Simulation summary

Crystal, Symmetry, Case, Method, Remark, Result
beta-Ga2O3, C2/m, "Sn on Ga's site next to interstitial H, charge 0, on the Ga site with 6 O at 1.94 to 2.07 Å, atom: O with 2 Ga at 1.86 Å and 1 Sn at 2.03 Å, 2.0 Å from the defect", HSE06 ΔSCF on r²SCAN geometries, such values missed their lab check, core-level O 1s binding-energy shift (relative to the same site in the perfect crystal) 0.40 eV; core-level O 1s binding-energy shift (relative to the mean over O's sites in the perfect crystal) 0.53 eV
"P21/c Hf0.5Zr0.5O2 with 3.12% of the cations replaced by Zn, charge-balanced by O vacancies at 1.56% site concentration", -, "Zr16Hf15ZnO63 SQS supercell, one configuration, matched to the polar phase's (001) plane at +2% biaxial strain, own lowest-energy orientation", r²SCAN+rVV10, -, mean in-plane stress (positive if tensile) -0.1 GPa
aqueous-phase scission of the tin–oxygen bond in Sn(OH)-OSnOH (a molecular model for SnO) by H3PO4, -, "microsolvated by 3 extra waters, 1 mol/L etchant, metal binds the entering ligand first", LC-ωPBE-D3(BJ)/SMD//B3LYP-D4, "this method missed its lab check; no saddle was found, so a constrained structure stands in for it; includes the metal's uptake of water; the metal may hold too few waters; forms with a further bridge, which can be much lower, were left out", "Gibbs energy of the second transition state relative to the separated reactants (Sn-O breaks, 25 °C) -100.1 kJ/mol"
cubic ordered Ga0.25Al0.75P, "P-43m, no. 215", "silicon atom occupying an aluminum lattice site, ordered alloy, chemical potentials referenced to the elemental phases", rev-vdW-DF2 with HSE06 band edges, not checked against measurements, formation energy with Fermi level in mid gap 1.00 eV; most stable charge with Fermi level in mid gap 1 e
amorphous indium-gallium oxide (1:2 In:Ga), -, "O atom (neighbours Ga at 1.94 Å (which has 5 O), In at 2.10 Å (6 O), Ga at 2.13 Å (6 O), In at 2.14 Å (5 O)), 1 eV broadening applied, energies calibrated with the experimental ZnO peak, for defect-free quenched realization 1 after reorganising to a lower-energy structure", LAK with a full core hole on r²SCAN geometries, such values missed their lab check; a learned potential made the glass, onset of the O K-edge absorption (where the cross-section reaches 0.25 Mb) 531.73 eV; centroid of the O K-edge absorption (over 528 to 548 eV) 538.64 eV; peak energy of the O K-edge absorption (1st of 2 peaks) 533.3 eV; peak energy of the O K-edge absorption (2nd of 2 peaks) 538.7 eV
"In-Ga-Zn oxide (amorphous, 1:3:6 metal atomic ratio)", -, "O atom (neighbours Zn at 1.98 Å (which has 4 O), Zn at 2.03 Å (5 O), Zn at 2.05 Å (4 O), In at 2.18 Å (5 O)), sample 8, generated by quenching, no defect introduced, smeared by 1 eV, energy axis anchored to the peak position measured for ZnO", LAK with a full core hole on r²SCAN geometries, not checked against measurements; a learned potential made the glass, peak cross-section of the O K-edge absorption (1st of 2 peaks) 1.08 Mb; peak cross-section of the O K-edge absorption (2nd of 2 peaks) 0.74 Mb
cubic TiN, "Fm-3m, no. 225", "Mn replacing Ti at the metal-centered coherent twin boundary (cations on the twin plane), (111),", PBEsol on r²SCAN geometries, not checked against measurements, "segregation energy (on the site nearest the fault plane, negative if bound) 0.092 eV; segregation energy (on the lowest site near the fault, negative if bound) 0.001 eV"
"shorted parallel-plate capacitor made of (0001)-oriented WZ Al0.86B0.14N and (111)-oriented, nitrogen-terminated VN electrodes", -, "8 cation layers thick, ordered alloy with zigzag minority-cation chains, rock-salt VN strained to match the film, single domain", RPBE on r²SCAN+rVV10 geometries, the same calculation in HSE06 missed its lab check; an electrode reconstructed; an interface reacted; sensitive to spin, electron barrier (interface that the polarization points away from) 3.37 eV; electron barrier (interface that the polarization points toward) 3.17 eV; hole barrier (interface that the polarization points away from) 1.20 eV; hole barrier (interface that the polarization points toward) 1.39 eV
gas-phase dissociative electron attachment e⁻ + SiCl3(hfac) → SiCl3⁻ + hfac, -, hfac: hexafluoroacetylacetonato, B2GP-PLYP-D3(BJ)//ωB97X-D3(BJ), not checked against measurements, thermochemical threshold energy at 0 K 1.52 eV
amorphous SiO2 sandwiched between Ru(0001) electrodes with 1.1 additional O atoms/nm², -, "La on Si's site (2.8 Å into the amorphous SiO2 from the electrode's outer plane; nearest its centre are La at 0.0 Å, O at 2.2 Å and O at 2.3 Å) in a stack", PBEsol on r²SCAN geometries, atoms' shifts narrowly missed their lab check; one small model of the interface, "initial-state O 1s binding-energy shift caused by the defect (one atom 4.1 Å from the defect's centre) 0.03 eV; initial-state Si 2p binding-energy shift caused by the defect (one atom 4.1 Å from the defect's centre) 0.03 eV; initial-state O 1s binding-energy shift caused by the defect (one atom 4.3 Å from the defect's centre, the lower in value of 2 sorts there) -0.35 eV; initial-state O 1s binding-energy shift caused by the defect (one atom 4.3 Å from the defect's centre, the higher in value of 2 sorts there) -0.26 eV"
niobium cluster (n = 6) on a bare TaN(100) substrate in the distorted cubic phase, -, "most favorable adsorption geometry found, cluster unreacted with the surface", RPBE, "the same calculation in r2SCAN+rVV10 missed its lab check; rests on an intact structure that is metastable against reacting with the surface; a soft, vacancy-free slab, unlike the real crystal", binding energy per atom against isolated adatoms (positive if bound) 1.63 eV; energy to detach one atom as an isolated adatom 2.48 eV; energy per atom relative to the bulk metal 1.02 eV; binding energy per atom against free atoms (positive if bound) 5.37 eV; energy to split into adsorbed clusters of 4 and 2 atoms 2.09 eV; energy to split into adsorbed clusters of 3 and 3 atoms 3.21 eV
the reaction Ni(tmeda)(C2H5)Cl* → Ni(tmeda)Cl* + C2H5* on Al-terminated Ni2Al3(10-11), -, tmeda: tetramethylethylenediamine, r²SCAN+rVV10//rev-vdW-DF2, the same calculation in rev-vdW-DF2 missed its lab check; a bond is so stretched that an adsorbate may be little more than its pieces; a pose with a barely broken bond is lower, activation barrier from the adsorbed reactant 0.37 eV
"clean (001) surface of Si0.5Ge0.5, 2×1-reconstructed", -, "band of the wag of SiH2 bonded to C and Si (mixed with the Si-C stretch of CH3 bonded to Si; rock of CH3 bonded to Si; one mode per cell) at the reacting site after the step SiH3CH3(g) → SiH2CH3* + H* (at the two atoms of one dimer (bare Si and bare Si)), 2.5 nm² supercell", r²SCAN+rVV10, the product may have lower forms, share of the named motion in the band 39 %
initially bare MgO(100) surface with O replaced by 2 Cl (5.7 per nm²), -, "recoil ejection of Mg from the surface, single recoil event of 11.52 eV, Mg knocked outward at 0° to the surface normal, starting 1.42 Å below the highest atom, 6 Mg-Cl bonds to the substrate, 1.41 nm² supercell at 0 K", r²SCAN molecular dynamics, -, force pulling the Mg back (at 125.96 fs) 0.32 eV/Å
interstitial O near the Al2O3/Ge(001) interface, -, "0.1 Å into the amorphous Al2O3 from interface 2, the lower (001) face of Ge against Al2O3, bonded to 1 Al + 2 Ge at charge 0, bonded to 2 Ge at charge -2, Fermi level at the VBM of Ge, against O2 molecules", HSE, one site in one model; includes a wider rearrangement of the stack; its rebonding leaves an atom further out short of a bond; the defect moves or rebonds away from this site; not converged with the cell's size; not checked against measurements, formation energy (charge -1) -0.13 eV; formation energy (charge -2) 0.32 eV
intermediate of the gas-phase ligand exchange Co(Me-amd)2 + SiH2Cl2 → Co(Me-amd)Cl + SiH2ClN(C(CH3)(NCH3))(CH3), -, "quartet, with both the old and the new bonds; Me-amd: N,N'-dimethylacetamidinate", ωB97X-D3(BJ), -, Co-N distance (bond that the reaction breaks) 1.98 Å; Co-N Mayer bond order (bond that the reaction breaks) 0.59; Si-Cl distance (bond that the reaction breaks) 2.12 Å; Si-Cl Mayer bond order (bond that the reaction breaks) 0.95; Co-Cl distance (bond that the reaction forms) 2.62 Å; Co-Cl Mayer bond order (bond that the reaction forms) 0.27